Calculated properties

| compound | space group | case | method | result |
|---|---|---|---|---|
| BeMnS2 | No. 122 | at 4.5 GPa | WC | directional harmonic mean hole mass ⟨1/mh*⟩⁻¹ 1.207 m₀; maximum local spin moment 3.707 μB |
| PdNiSn | No. 189 | - | r²SCAN | unit-cell edge length a 7.094 Å; unit-cell parameter c 3.216 Å; mass per unit volume 10.09 g/cc; average distance from each atom to its closest neighbor 2.596 Å |